Calculated properties

cadmium magnesium zinc oxide (Cd2MgZn3O6) (space group P1) / DFT (r2SCAN) / conduction-band effective mass: 0.19 m_e